First-principles data

1. ilmenite lithium niobate: HSE06@PBE calculated minimum direct energy gap 5.868 eV; vs expt.: LiNbO3 (R3c): smallest direct gap = 4.0 eV (single crystal, 298 K, direct transition)
2. Ti2P (P-62m, #189), neutral V_Ti (11-fold site), P-rich environment, 27 atoms per supercell: DFT-LDA (remark: doubtful: it includes the strain energy of another functional's geometry) formation energy E_f 1.02 eV